Computed values

* W deformed by −0.6% (glide) and +1% (normal): PBE in a virtual crystal unstable SFE 2.06 J/m2, C′ 166 GPa, lattice friction stress at 0 K 1.41 GPa
* strained W–4Re (glide component −1%): VASP (PBE) with frozen cores unstable SFE 2.12 J/m2, C′ 158 GPa, lattice friction stress at 0 K 1.10 GPa